First-principles data

r2SCAN predicts that Ta6Al7 (space group R-3m) has an RMS Fermi velocity v_F,rms of 3.52 10⁵ m/s, a plasma frequency along the a axis of 3.84 eV, a plasma frequency along the b axis of 3.84 eV and a plasma frequency for light polarized along c of 3.20 eV.

r2SCAN gives NbCuAl (space group #38) an RMS Fermi velocity v_F,rms of 2.47 10⁵ m/s, a plasma frequency along the a axis of 2.89 eV, a plasma frequency along the b axis of 1.98 eV and a plasma frequency for light polarized along c of 1.86 eV.

r2SCAN predicts that GdIrGe (space group #62) has an RMS Fermi velocity v_F,rms of 3.05 10⁵ m/s, a plasma frequency along the a axis of 2.16 eV, a plasma frequency along the b axis of 2.08 eV and a plasma frequency for light polarized along c of 2.59 eV.

r2SCAN gives Ho₂Rh₃Ga (space group #164) an RMS Fermi velocity v_F,rms of 4.90 10⁵ m/s, a plasma frequency along the a axis of 2.91 eV, a plasma frequency along the b axis of 2.91 eV and a plasma frequency for light polarized along c of 3.11 eV.